Computed values

A nearest-neighbor P$_{C}$–F$_{C}$ pair in 4H-silicon carbide (4H polytype, charge 0, C1 symmetry, atom: the defect's F, with 1 Si as neighbours) was studied in r²SCAN (remark: the structure may be metastable in r2SCAN), where its on-site force constant along the stiffest axis (all other atoms fixed) equals 36.2 eV/Å², its on-site force constant along the intermediate principal axis (all other atoms fixed) equals 3.10 eV/Å² and its on-site force constant along the softest direction (all other atoms fixed) equals 2.24 eV/Å².